r2SCAN run on (100) orthorhombic Hf2ZrN surface (space group Cmmm), t_film = 4.8 Å finished: work function = 3.96 eV
r2SCAN run on (010) monoclinic Co4PdNi3 surface (space group C2/m), t_film = 6.3 Å finished: work function = 4.41 eV
HSE06 run on (100) tetragonal Sc5GeS4 surface (space group I4/m), t_film = 8.2 Å (remark: doubtful) finished: work function = 2.94 eV
r2SCAN run on (10-10) trigonal Sc2Ir3Zn surface (space group P-3m1), t_film = 11.5 Å finished: work function = 3.82 eV
PBEsol run on (001) orthorhombic IrGe4 surface (space group Ccce), t_film = 11.4 Å finished: work function = 4.48 eV
r2SCAN+SOC run on (010) monoclinic PdTeSe surface (space group P2_1/m), t_film = 7.8 Å finished: work function = 4.75 eV
r2SCAN run on Ti2Ag (space group I4/mmm), (101) surface, 5.6 Å film finished: work function = 3.51 eV
r2SCAN run on CoCrP2 (space group P21/m), (010) surface, 6.1 Å film (remark: doubtful) finished: work function = 4.80 eV
LDA run on Sc3GeS2, film with its surfaces parallel to the (001) planes, around 11 Å thick, {110} surface in the parent cubic setting, substitutional Al on the outermost Sc sites finished: work function = 4.75 eV
HSE06 run on PdNiCu4, film with its surfaces parallel to the (110) planes, roughly 9 Å in thickness, outermost Cu sites occupied by Au finished: work function = 5.14 eV
WC run on (010) orthorhombic ZrAuGa surface (space group Pnma), t_film = 8.0 Å finished: work function = 4.25 eV
LDA run on (110) orthorhombic Zr3GaN surface (space group Cmcm), t_film = 9.7 Å finished: work function = 3.54 eV
HSE06 run on (100) tetragonal CaHf2Ir2 surface (space group I4/mmm), t_film = 6.6 Å finished: work function = 3.70 eV
PBEsol run on (11-20) rhombohedral LaAg8Te6 surface (space group R-3), t_film = 7.6 Å finished: work function = 5.08 eV
r2SCAN run on (001) orthorhombic Sc5TiIn6 surface (space group Immm), t_film = 13.3 Å finished: work function = 3.89 eV
PBEsol run on TaIr (space group Pmma), (100) surface, 20.6 Å film finished: work function = 4.50 eV